First-principles data

Crystal  Space group  Functional  Result
Y(CN2)F  Cmcm  r2SCAN with spin–orbit coupling  valence-band spin splitting Δ_v 0.00 meV; coefficient α of the SOC-induced valence-band spin splitting 0.00 eV Å; conduction-electron spin splitting 0.00 meV; linear spin-splitting coefficient of the conduction band 0.00 eV Å
CsCuPaTe3  Cmcm  r2SCAN+rVV10  E_hull 0.0 meV per atom; energy of cohesion 4.22 eV atom⁻¹; mass per unit volume 6.38 g/cc; formation enthalpy with spin-orbit coupling -0.998 eV atom⁻¹
K2Cu2(SO4)3  P212121  r2SCAN+U  first-neighbor distance r(S–O) 1.45 Å; first-neighbor distance r(Cu–O) 1.93 Å; first-neighbor distance r(K–O) 2.68 Å
Fe5Al3B2  P4/mbm  DFT-r2SCAN  3d-projected local density of states at the Fermi level per eV per iron atom 0.70; 3p-projected local density of states at the Fermi level per eV per aluminum atom 0.16; 2p-projected local density of states at the Fermi level per eV per boron atom 0.062
Cs6Mn3Cl14  P3  r2SCAN+U+rVV10  absolute difference between majority- and minority-spin VBM energies 0.86 eV; conduction band edge splitting ΔE_c between spin channels 1.76 eV
Cr4WF12  I4/mmm  r2SCAN+U  total magnetic moment per atom 1.1 Bohr magnetons per atom
YSe2S  Cmcm  r2SCAN+rVV10  formation energy from the elements -1.5 eV atom⁻¹
Bi6AsO12  R-3  DFT-r2SCAN  n(As 4p) per atom summed over filled states 1.2; occupied As 4p band centre relative to E_F -5.30 eV; n(O 2p) per atom summed over filled states 5.0; occupied O 2p band centre relative to E_F -2.59 eV
V5Re4  I4/mmm  DFT-r2SCAN  R(450 nm) 56 %; R(550 nm) 53 %; R(633 nm) 54 %; R(650 nm) 54 %
Ca2Cu3ZnSn4  P-4m2  DFT-r2SCAN  maximum ρλ over the transport axes 25.6 ×10⁻¹⁶ Ω m²
Tl3BiNp2O9  P-3m1  r2SCAN+U  formation energy from the elements -2.1 eV atom⁻¹
BaIrO5  P-1  DFT-r2SCAN  shear modulus of elasticity 28.1 GPa; modulus of elasticity 73.4 GPa; transverse contraction ratio 0.31; mass per unit volume 7.02 g/cc; K 61.7 GPa; A_U 0.85
K4P21I  Cmcm  r2SCAN+rVV10  mean Bader effective charge Q_B of K 0.83 e; mean Bader effective charge Q_B of P -0.12 e; mean Bader effective charge Q_B of I -0.83 e
CsK2Ag2Cl7  I4/mmm  r2SCAN+rVV10  first-neighbor distance r(Ag–Cl) 2.53 Å; first-neighbor distance r(K–Cl) 3.06 Å; first-neighbor distance r(Cs–Cl) 3.58 Å
Mg2Au2Zn  P4/mbm  DFT-r2SCAN  absolute value of the nuclear quadrupole coupling constant of zinc 24.0 MHz; highest Zn NQR frequency 7.19 MHz
CuInCrS4  Imma  DFT-r2SCAN  maximum ρλ over the transport axes 43.4 ×10⁻¹⁶ Ω m²; current spin polarization 91 %